Simulation summary

| Crystal | Symmetry | Case | Theory | Result | experimental value |
|---|---|---|---|---|---|
| chalcopyrite ZnSiP2 | I-42d | - | r2SCAN+rVV10 | density 3.44 g/cm³; energy above competing phases -161 meV/atom; cohesive energy 3.79 eV/atom | density 3.39 g/cm³ (X-ray) |
| tetragonal Co5TiSc4 | P4/mmm, no. 123 | - | r2SCAN+rVV10 | density 5.85 g/cm³; energy above competing phases 6 meV/atom; cohesive energy 4.99 eV/atom; states at Fermi level 0.35 per eV per atom | - |
| Bi11SbF36 | C2 | no spin | r2SCAN0 | density 8.32 g/cm³ | - |
| tetragonal Nb8Ta | I4/mmm, no. 139 | - | r2SCAN | density 9.45 g/cm³; energy above competing phases 1 meV/atom; cohesive energy 6.60 eV/atom; states at Fermi level 1.38 per eV per atom | - |
| orthorhombic CuRhLa | Imma, no. 74 | - | revTPSS | density 9.51 g/cm³; states at Fermi level 0.46 per eV per atom | - |
| orthorhombic NbSi | Pnma, no. 62 | - | r2SCAN | density 6.54 g/cm³; energy above competing phases 59 meV/atom; cohesive energy 6.13 eV/atom; states at Fermi level 0.54 per eV per atom | - |
| hexagonal MgY27B53 | P-6m2, no. 187 | - | r2SCAN | density 4.98 g/cm³; energy above competing phases 40 meV/atom; cohesive energy 6.03 eV/atom; states at Fermi level 0.33 per eV per atom | - |
| hexagonal SrGe3 | P63/mmc, no. 194 | - | r2SCAN | density 5.36 g/cm³; energy above competing phases 132 meV/atom; cohesive energy 3.66 eV/atom; states at Fermi level 0.34 per eV per atom | - |
| defect chalcopyrite Ga2MnSe4 | - | - | r2SCAN | density 4.81 g/cm³; energy above competing phases -16 meV/atom; cohesive energy 3.51 eV/atom | - |
| Ba2YInTe5 | Cmc21 | - | r2SCAN | density 5.54 g/cm³; energy above competing phases -1 meV/atom; cohesive energy 4.01 eV/atom | - |
| monoclinic CuV23Sc4Ge24 | C2, no. 5 | - | r2SCAN | density 6.70 g/cm³; energy above competing phases 18 meV/atom; cohesive energy 4.68 eV/atom; states at Fermi level 0.33 per eV per atom | - |
| CaZn | Cmcm | - | r2SCAN | density 3.36 g/cm³; energy above competing phases -4 meV/atom; cohesive energy 2.03 eV/atom; states at Fermi level 0.75 per eV per atom | density 3.23 g/cm³ (CrB type, X-ray density, X-ray diffraction) |
| monoclinic Ag4K2Se3 | C2/m, no. 12 | - | r2SCAN | density 5.49 g/cm³; energy above competing phases -12 meV/atom; cohesive energy 2.94 eV/atom | - |
| Al2TeSe4 | I4/m | - | r2SCAN+rVV10 | density 4.56 g/cm³; energy above competing phases -2 meV/atom; cohesive energy 3.69 eV/atom | - |
| orthorhombic Bi2O2S | Pnnm, no. 58 | - | r2SCAN | density 8.87 g/cm³; energy above competing phases -29 meV/atom; cohesive energy 3.68 eV/atom | - |
| tetragonal HfZn2O4 | P4122, no. 91 | - | r2SCAN | density 7.56 g/cm³; energy above competing phases 77 meV/atom; cohesive energy 5.44 eV/atom | - |